We ran PBEsol on HSE06 geometries on S on O's site next to a vacancy of O in monoclinic HfO2 (space group P21/c) (charge -1, spin 1/2, on the O site with 3 Hf at a mean 2.08 Å and the O site with 3 Hf at a mean 2.08 Å, about C1 symmetry, nucleus: Hf with 7 O at 2.07 to 2.26 Å, 3.09 Å from the atom with the most spin) (remark: hardly checked against measurements for such a metal; this charge is never the stable one; the orbital term is left out, and may be large; the isotropic part lacks core polarization) and found that its A_iso(¹⁷⁷Hf) is -9.95 MHz and its ¹⁷⁷Hf dipolar HFC A_dip (A∥ = A_iso + 2A_dip) is 5.98 MHz. When Zn on Hf's site in HfSiO4 (space group I41/amd) (charge -1, spin 1/2, about Cs symmetry, nucleus: Hf with 8 O at 2.08 to 2.30 Å, 2.16 Å from the atom with the most spin) is calculated with PBEsol on HSE06 geometries (remark: this charge is never the stable one; the isotropic part lacks core polarization), the A_iso(¹⁷⁷Hf) is -10.5 MHz and the ¹⁷⁷Hf dipolar HFC A_dip (A∥ = A_iso + 2A_dip) is -0.48 MHz. We ran HSE on C on O's site next to Hf on Zr's site in monoclinic ZrO2 (space group P21/c) (charge +1, spin 1/2, on the O site with 3 Zr at a mean 2.09 Å, about C1 symmetry, nucleus: Hf with 6 O at 2.08 to 2.27 Å and 1 C at 2.22 Å, part of the defect, 2.22 Å from the atom with the most spin) (remark: the isotropic part lacks core polarization) and found that its A_iso(¹⁷⁷Hf) is -15.4 MHz and its ¹⁷⁷Hf dipolar HFC A_dip (A∥ = A_iso + 2A_dip) is 1.44 MHz. We ran HSE on an O vacancy adjacent to an Al dopant on a Zr site in ordered Hf0.5Zr0.5O2 (space group Pc) (polar orthorhombic phase, Hf and Zr in alternate (001) planes, charge 0, spin 1/2, on the O site with 2 Hf and 2 Zr at a mean 2.19 Å, about C1 symmetry, nucleus: Hf with 6 O at 2.03 to 2.23 Å, 3.52 Å from the atom with the most spin) (remark: hardly checked against measurements for such a metal; the isotropic part lacks core polarization) and found that its A_iso(¹⁷⁷Hf) is 83.2 MHz and its ¹⁷⁷Hf dipolar HFC A_dip (A∥ = A_iso + 2A_dip) is 10.2 MHz. When a Sr dopant on a La site adjacent to a Hf dopant on a La site in hexagonal lanthanum oxide (charge +1, spin 1/2, about C1 symmetry, nucleus: Hf with 5 O at 2.01 to 2.12 Å, part of the defect, 3.1 Å from the atom with the most spin) is calculated with r²SCAN on HSE06 geometries (remark: a lower, rearranged state exists; the isotropic part lacks core polarization), the A_iso(¹⁷⁷Hf) is -11.9 MHz and the ¹⁷⁷Hf dipolar HFC A_dip (A∥ = A_iso + 2A_dip) is -0.31 MHz.